First-principles data

GGA-PBE gives the (10-10) surface of PdTe2 (space group P-3m1) (14.1 Å film) a surface energy σ of 0.38 J m-2.
GGA-PBE gives cubic CsRbPtCl₆ (1 1 0) (space group F-43m) (d_slab = 11.0 Å) a surface energy σ of 0.10 J m-2.